{"formula": "NbV₄Pt₅", "sg": "P4/mmm", "case": "Au atom occupying a Pt lattice site (Au_Pt) (site 3 of 3), with 20% gold", "xc": "r2SCAN+SOC", "electronic density of states near the Fermi level (within about 0.4 eV) [states/eV per atom]": 0.819}
{"formula": "ZrTiNb2Ni4Si8", "sg": "I4mm", "xc": "MS-PBEl", "electronic density of states near the Fermi level (within about 0.4 eV) [states/eV per atom]": 0.610}
{"formula": "TaW4Mo", "sg": "P21/m", "case": "Sc substituting for Ta, 1 in 4", "xc": "HSE12", "electronic density of states near the Fermi level (within about 0.4 eV) [states/eV per atom]": 0.332}
{"formula": "Zr₂CuGe₄", "sg": "Cmcm", "xc": "HSEsol", "electronic density of states near the Fermi level (within about 0.4 eV) [states/eV per atom]": 0.229}
{"formula": "C49 TiSi₂", "xc": "LDA", "electronic density of states near the Fermi level (within about 0.4 eV) [states/eV per atom]": 0.293}
{"formula": "PuAl₃", "sg": "Pm3̄m", "case": "neutral Pu-on-Al antisite defect (Pu_Al), 32 atoms/cell", "xc": "PBEsol", "remark": "not the ground state", "electronic density of states near the Fermi level (within about 0.4 eV) [states/eV per atom]": 1.629, "spin polarisation of the electronic states near the Fermi level [%]": 67.82, "net spin magnetization integrated over the cell [μ_B]": 48.46, "maximum local spin moment [μ_B]": 4.750}
{"formula": "D019 Ti3Sn", "sg": "P63/mmc", "case": "Pb substituting for Sn, 1 in 6", "xc": "r2SCAN", "electronic density of states near the Fermi level (within about 0.4 eV) [states/eV per atom]": 1.125}
{"formula": "SrCaPt2SiGe5", "sg": "Amm2", "xc": "PBEsol", "electronic density of states near the Fermi level (within about 0.4 eV) [states/eV per atom]": 0.319, "Sr₂Pt₂SiGe₅–Ca₂Pt₂SiGe₅ mixing energy (Amm2 endmembers as reference) [meV/atom]": 0.539}
{"formula": "Co₅NiCu₂", "sg": "Pmm2", "xc": "r2SCAN", "electronic density of states near the Fermi level (within about 0.4 eV) [states/eV per atom]": 0.839, "spin polarisation of the electronic states near the Fermi level [%]": -66.09, "maximum local spin moment [μ_B]": 1.954}
{"formula": "Hf₂TaIr", "sg": "P4/mmm", "case": "Pt atom occupying an Ir lattice site (Pt_Ir), 1 of 8 replaced", "xc": "HISS", "electronic density of states near the Fermi level (within about 0.4 eV) [states/eV per atom]": 0.572}
{"formula": "Ti₂VNb₂Cr₂", "sg": "C2/m", "xc": "r2SCAN", "electronic density of states near the Fermi level (within about 0.4 eV) [states/eV per atom]": 1.278, "Ti₃Nb₂Cr₂–V₃Nb₂Cr₂ mixing energy (C2/m endmembers as reference) [meV/atom]": 26.90}
{"formula": "AlB2-type MnB2", "sg": "P6/mmm", "case": "Cd substituting for Mn, 1 in 8", "xc": "PBEsol+SOC", "electronic density of states near the Fermi level (within about 0.4 eV) [states/eV per atom]": 0.342, "net spin magnetization integrated over the cell [μ_B]": 3.488, "maximum local spin moment [μ_B]": 2.750, "maximum absolute site-resolved orbital moment m_orb [μ_B]": 0.011}
{"formula": "Fe₅B₂Si", "sg": "Fmmm", "case": "Ga atom occupying a Si lattice site (Ga_Si), 1 of 4 replaced", "xc": "r2SCAN", "electronic density of states near the Fermi level (within about 0.4 eV) [states/eV per atom]": 0.546, "spin polarisation of the electronic states near the Fermi level [%]": -38.10, "net spin magnetization integrated over the cell [μ_B]": 42.88, "maximum local spin moment [μ_B]": 2.490}
{"formula": "MoRu₄Al₃", "sg": "I4/mmm", "case": "Ir atom occupying a Ru lattice site (Ir_Ru), 1 of 16 replaced", "xc": "SG4", "remark": "doubtful", "electronic density of states near the Fermi level (within about 0.4 eV) [states/eV per atom]": 0.415}
{"formula": "Au₂In₃", "sg": "P3̄m1", "case": "Ag atom occupying an Au lattice site (Ag_Au), with 16.7% silver", "xc": "r2SCAN+SOC", "electronic density of states near the Fermi level (within about 0.4 eV) [states/eV per atom]": 0.342}
{"formula": "Hf₄Nb₂TiC₇", "sg": "Imm2", "xc": "HSE06", "electronic density of states near the Fermi level (within about 0.4 eV) [states/eV per atom]": 0.192}